Simulation summary

interstitial-type H defect near the interface of a monoclinic HfO<sub>2</sub>(001) layer on non-crystalline SiO<sub>2</sub>, 5.6 Å beyond interface 2 into m-HfO<sub>2</sub>, bonded neighbors 1 O at defect charge +1 and 3 Hf at defect charge -1 by HISS (remark: one site in one model; its depth differs with its charge; the same calculation in HSE06 missed its lab check) → defect level (+1/-1) measured from the valence band edge of monoclinic HfO<sub>2</sub> 4.61 eV